Computed values

When Ru (Fm3̄m, no. 225) (constant hydrostatic P = −2 GPa, tension ∥ [111], other σij relaxed, σ and ε referenced to the state under P alone) is calculated with r2SCAN, the volume change (at 1% tensile strain) is 0.6 % and the volume change (at 2.5% tensile strain) is 1.6 %.
When a Ga atom (bonded to 4 O; 2.56 Å from the defect) at an O vacancy (charge +2; the missing O was bonded to 2 Ga and 1 Zn; nearest metals Zn at 2.1 Å, Ga at 2.4 Å, Ga at 2.6 Å, Ga at 2.9 Å and Ga at 3.2 Å) in non-crystalline Ga-Zn oxide of metal composition Ga:Zn = 5:1 is calculated with r2SCAN (remark: such values missed their lab check; a learned potential made the glass), the quadrupole coupling C_Q of ⁷¹Ga is 25.1 MHz and the field-gradient asymmetry η is 0.77.
We ran r2SCAN on an unsupported 4.96-nm-thick nanosheet with (010) faces, made of TiSi₂ (Cmcm, no. 63) (36-atomic-layer slab, Si-terminated on both sides, unrelaxed spacing of 1.99 Å to the subsurface Ti layer, T = 300 K, transport along [100], projected onto atomic spheres) and found that its share of the ballistic conductance (layer 13 from the top, Si) is 0.4 %, its share of the ballistic conductance (layer 14 from the top, Si) is 0.4 %, its share of the ballistic conductance (layer 15 from the top, Ti) is 4.9 %, its share of the ballistic conductance (layer 16 from the top, Si) is 1.1 %, its share of the ballistic conductance (layer 17 from the top, Ti) is 5.0 % and its share of the ballistic conductance (layer 18 from the top, Si) is 0.4 %.
We ran ωB97M-V//ωB97X-D3(BJ) on the gas-phase dissociative ionization e⁻ + Co(CO)(NO)(thf) → Co(CO)(NO)⁺ + THF + 2 e⁻ (thf: tetrahydrofuran) (remark: not checked against measurements; spin-contaminated) and found that its thermochemical threshold energy at 0 K is 8.22 eV.
When the bond scission of adsorbed Ni(CO)₄ that gives Ni(CO)₃* and CO* on the Al-terminated (101̄1) surface of Ni₂Al₃ is calculated with harmonic transition-state theory on r²SCAN+rVV10//rev-vdW-DF2 (remark: the same calculation in rev-vdW-DF2 missed its lab check on barriers), the log10 of the forward rate constant in s⁻¹ (200 °C) is 10.3, the log10 of the forward rate constant in s⁻¹ (300 °C) is 10.7, the log10 of the forward rate constant in s⁻¹ (400 °C) is 10.9 and the log10 of the reaction probability per collision from the gas (300 °C) is 0.0.
We ran r²SCAN+rVV10 on the band of the antisymmetric N-H stretch of NH2 bonded to two Mo (one mode per cell) at the reacting site before the step NH2* → NH* + H* (earlier: NH2 is adsorbed alone) on adsorbate-free Mo(110) (slab model with a cell area of 1.1 nm²) and found that its mean length of the stretching bonds is 1.017 Å and its Cartesian force constant between the bond's two atoms (along the bond) is 39.6 eV/Å².
When the reaction Rh(CH2CHCHCH2)(Cp)* → Rh(CH2CHCCH2)(Cp)* + H* on Rh(211) precovered with 1.7 (Cp) per nm² (1.78 nm² cell) is calculated with RPBE//rev-vdW-DF2 (remark: the layer rearranges into a higher form than its reference, and a lower one may exist; the search may have missed a lower arrangement of the layer; the reactant is unbound in this method, so this means little), the activation barrier from the adsorbed reactant is 1.02 eV.
We ran B3LYP-D4/C-PCM on the fourth transition state in the aqueous oxidation of the Ge-Si bond of Ge(OH)3-SiH3 (a cluster model of SiGe) by H2O2 with F⁻ (3 further explicit waters, etchant at 1 mol/L, its parts already together, multistep oxidation; at this point: Si-F breaks) and found that its Ge-Si distance (bond to the leaving group) is 5.205 Å and its magnitude of the imaginary frequency is 123 cm-1.
When the N_O-V_Mg complex in MgO (charge 0, spin 1/2, about Cs symmetry, nucleus: Mg with 5 O at 1.96 to 2.14 Å and 1 N at 2.10 Å, 2.1 Å from the atom with the most spin) is calculated with HSE06 (remark: this charge is never the stable one; the isotropic part lacks core polarization), the isotropic ²⁵Mg hyperfine coupling a is 5.34 MHz and the axial ²⁵Mg hyperfine coupling b (A∥ = a + 2b) is -1.29 MHz.
We ran rev-vdW-DF2 on atomic F on the ferromagnetically ordered Co(0001) surface (F coverage 2.1 atoms/nm², lowest-energy site) (remark: this method missed its lab check on pure metals) and found that its adsorption energy (F taken from gaseous HF minus ½ H2, negative if exothermic) is -0.62 eV.
When the reaction Ge (adatom) + Si (top layer) → Ge (top layer) + Si (adatom) (an adatom's exchange into the top layer) on clean Si(001)-2×1, strained by +1.5% in its plane (2.44 nm² cell) is calculated with rev-vdW-DF2//r²SCAN+rVV10 (remark: not checked against measurements; a bare dimer is flat rather than buckled in some state; a spin crossing wasn't calculated; its electronic state is in doubt; on this stretched face a flat dimer may be lower), the activation barrier (largest rise from a minimum to a saddle) is 1.14 eV.
We ran rev-vdW-DF2 with HSE06 band edges on Ce on Ta's site in ferroelectric LiTaO3 (R3c) (with the pure elements as reservoirs) (remark: not checked against measurements) and found that its formation energy with Fermi level in mid gap is 1.08 eV and its most stable charge with Fermi level in mid gap is -1 e.
We ran RPBE//r²SCAN+rVV10 on the reaction Cu(NMe2)2* → Cu vacancy + Cu(NMe2)2(g) at a top Cu atom (originally bonded to 4 Cl) on CuCl₂(001) facet (in-plane supercell area: 1.67 nm2) (remark: not checked against measurements; a lower magnetic state may exist; a state may be metastable; another spin state is close in energy; its electronic state is in doubt) and found that its desorption energy of the etch product is -0.18 eV.
When Ag(B) Σ11 (113)/[11̄0] symmetric tilt grain boundary, fcc Ag host with B at the boundary (1 solute atom per 0.70 nm²) is calculated with r2SCAN (remark: this method missed its lab check), the segregation energy from an interstitial site in bulk Ag (negative if bound) (most stable site) is -0.52 eV.
We ran LAK on r²SCAN geometries on a Ga atom (bonded to 4 O; 3.63 Å from the defect) at an O vacancy (charge 0; the missing O was bonded to 2 Ga; nearest metals Ga at 1.4 Å, Ga at 1.6 Å, Ga at 2.7 Å, Ga at 3.6 Å and Ga at 3.6 Å) in Ga₂O₃ in the amorphous phase (remark: such values missed their lab check; a learned potential made the glass) and found that its quadrupole coupling C_Q of ⁷¹Ga is -12.0 MHz.
When the reaction Si-O + CH3OH → Si-OCH3 + H-O of one molecule with one Si-O bond in Si₂N₂O glass (site selected as typical, Si–O distance 1.61 Å, first shell of 3 O and 1 N for the attacked Si and 2 Si for the leaving O, Si–O–Si = 114°) is calculated with r²SCAN on r²SCAN+rVV10 geometries (remark: not checked against measurements; a learned potential made the glass), the energy of the molecule beside the bond before it reacts (relative to the free gas and the empty glass) is 1.99 eV.
We ran optB86b-vdW on r²SCAN geometries on Re on Ta's site in TaN (P-6m2) (remark: not checked against measurements) and found that its solution energy (against bulk Re and bulk Ta) is 3.24 eV.
We ran B3LYP-D4/C-PCM on the first transition state in the aqueous cleavage of the B-O bond of B(OH)2-OSi(OH)3 (a cluster model of borosilicate glass) by OH⁻ (2 further explicit waters, etchant at 1 mol/L, associative path; at this point: B-O forms) and found that its B-O distance (bond to the leaving group) is 1.412 Å, its magnitude of the imaginary frequency is 175 cm-1, its B-O distance (forming bond) is 1.864 Å and its angle between the forming bond and the bond to the leaving group is 99 degrees.
When HfO₂ (polar orthorhombic, Pca2_1) with Ca on 3.12% of cation sites and O-site vacancies of which 1.56% of O sites are compensating and 3.12% uncompensated (fully relaxed, one Hf₃₁CaO₆₁ SQS, lowest unconstrained polarization switching pathway found for 32 f.u.) is calculated with HSE06 on r²SCAN+rVV10 geometries (remark: not checked against measurements; may be too high; the saddle is unconfirmed; may be too low; its saddle is one of uniform reversal; a path that begins at a vacancy wasn't tried), the switching barrier is 53.0 meV per formula unit.
When the aqueous half-reaction [TeOF4(OH)]⁻ + 2 H⁺ + 2 e⁻ ⇌ [TeF4(OH)]⁻ + H2O is calculated with PBE0-D3(BJ)/SMD//B3LYP-D4 with 12 explicit outer waters (remark: the method's mean absolute error on like measurements is 0.19 V), the standard reduction potential vs SHE is 1.26 V.
We ran r²SCAN+rVV10//rev-vdW-DF2 on the surface reaction Mo(NH₃)P(PF₃)₃(ads) → MoP(PF₃)₃(ads) + NH₃(ads) on Mo/N-terminated β-Mo₂N(001) (remark: the same calculation in rev-vdW-DF2 missed its lab check) and found that its activation barrier from the adsorbed reactant is 0.14 eV.
We ran DD-r²SCAN on Cd_Ga in CuAu-I ordered In₀.₅Ga₀.₅As (ordered alloy, ground-state structure in each charge state) (remark: not checked against measurements) and found that its relaxation volume (charge -1, Fermi level at the valence band top) is 10.0 Å³, its relaxation volume (charge -1, Fermi level at the conduction band bottom) is -5.9 Å³, its slope of the formation energy with tensile biaxial strain in the (001) plane (charge -1, Fermi level at the valence band top) is -22 meV/% and its slope of the formation energy with tensile strain under uniaxial stress along [100] of the tetragonal cell (charge -1, Fermi level at the valence band top) is -11 meV/%.
We ran r2SCAN on interstitially incorporated Ag in H-containing amorphous SiOCN (11% H) (q = +1, EF = Eg/2 above the VBM, average of the lowest-energy sites of all cells) (remark: not checked against measurements; the glass is a bond-switching model) and found that its solution energy (against bulk Ag) is 1.98 eV and its solution energy (against a free Ag atom) is -0.89 eV.
When an In atom (with a share of the trapped electrons; neighbours O at 2.14, 2.19 and 2.23 Å; nearest metal Ga at 2.99 Å; 1.63 Å from the defect) at an O vacancy (charge 0; the missing O was bonded to 1 In and 2 Ga; nearest metals In at 1.6 Å, Ga at 1.8 Å, Ga at 2.1 Å, In at 2.9 Å and In at 3.6 Å) in amorphous oxide with a metal composition of In:Ga:Zn = 2:3:1 is calculated with r2SCAN (remark: such values missed their lab check, which had only other elements; a learned potential made the glass; the sign means little, as η is near 1), the quadrupole coupling C_Q of ¹¹⁵In is -184 MHz and the field-gradient asymmetry η is 0.95.
When a C atom (bonded to H, 2 C and Ru; one of 5 alike) of intact adsorbed RuCpEt(CO)2 on hydroxylated m-HfO₂(1̄11) slab with 2.3 singly coordinated and 2.3 bridge-bonded OH groups per nm² of surface (adsorption density 0.76 nm⁻²) is calculated with r²SCAN on r²SCAN+rVV10 geometries, the Bader charge of C (ground state) is -0.09 e, the Bader charge of C (with the core hole, counting its charge) is -1.25 e, the adsorbate's gain of Bader electrons with the core hole (which overstates the charge transfer) is 0.09 and the range of the initial-state C 1s shifts over the like atoms (highest less lowest) is 0.30 eV.
When the reaction Cu(P(CH3)3)(acac)* → Cu(CH3C(O)CHC(CH2)O)(P(CH3)3)* + H* on Al-terminated θ-CuAl2(001) precovered with 16.4 H per nm² (1.83 nm² cell, acac: acetylacetonate) is calculated with harmonic transition-state theory on RPBE//rev-vdW-DF2 (remark: the surface itself rearranges; a bond is so stretched that an adsorbate may be little more than its pieces; the layer rearranges into a higher form than its reference, and a lower one may exist; an adsorbed state may be short-lived; it may split as it lands; may include a further rebuilding of the surface; a lower path, on which other bonds change too, may exist; may be too fast, as any rise to the separated fragments isn't counted; the reactant is unbound in this method, so this means little), the log10 of the forward rate constant in s⁻¹ (200 °C) is -6.8, the log10 of the forward rate constant in s⁻¹ (300 °C) is -3.3 and the log10 of the forward rate constant in s⁻¹ (400 °C) is -0.8.
When an O vacancy near the interface of SiO₂ on a Si₀.₇₅Ge₀.₂₅(110) layer strained to the Si lattice (d = 2.4 Å from interface 1 into a-SiO₂, local coordination 2 × Si) is calculated with TASK (remark: one site in one model; one charge is only metastable; the same calculation in HSE06 missed its lab check), the transition level above valence band of Si0.75Ge0.25 (+1/0) is -3.27 eV.
We ran r²SCAN+rVV10 on the band of the umbrella of SiH3 bonded to O (mixed with the antisymmetric deformation of SiH3 bonded to O; one mode per cell) at the reacting site before the step O-H* + O-SiH3* → (O)2SiH2* + H2 (earlier: SiH3(NiPr2) binds at O-H and loses NiPr2 as HNiPr2) on InGaZnO₄ (amorphous, surface OH: 6.9 nm⁻²) (slab model with a cell area of 1.2 nm²) (remark: such values missed their lab check in r2SCAN+rVV10; one small patch, and a learned potential made the glass) and found that its harmonic wavenumber is 978 cm-1.
We ran HISS on an O vacancy near the interface of amorphous La2O3 on amorphous SiO2 (3.3 Å into the amorphous SiO2 from interface 1, at a site bonded to 2 Si) (remark: one site in one model; not converged with the cell's size; the same calculation in HSE06 missed its lab check) and found that its transition level above valence band of amorphous La2O3 (0/-2) is 4.41 eV.
When the clean (110) surface of GaAs following HCl adsorption to a coverage of 2.2 molecules/nm² (in-plane supercell area: 1.35 nm2) is calculated with r²SCAN+rVV10, the number of broken back bonds in the cell is 0.
When the third transition state in the aqueous cleavage of the Sn-O bond of Sn(CH3)(OH)2-OSn(OH)2CH3 (a cluster model of a tin-oxo resist) by H2O2 (keeping its O-O bond) (3 further explicit waters, etchant at 1 mol/L, a path on which the metal first binds the new group; at this point: Sn-O breaks) is calculated with ωB97M-V/SMD//B3LYP-D4, the Sn-O Wiberg bond order (bond to the leaving group) is 0.06.
When the surface reaction SiH₄_ad → SiH₃_ad + H_ad on Si-terminated TaSi₂(101̄2) in the presence of 9.2 coadsorbed Cl per nm² (periodic surface cell of 1.53 square nanometres) is calculated with RPBE//rev-vdW-DF2 (remark: the layer has a lower arrangement that the search missed; the surface itself rearranges; the layer rearranges into a higher form than its reference, and a lower one may exist; may include a further rebuilding of the surface; the layer is metastable; the top lies below the separated reactants or products), the energy of the transition state relative to the gas-phase reactant is 1.75 eV.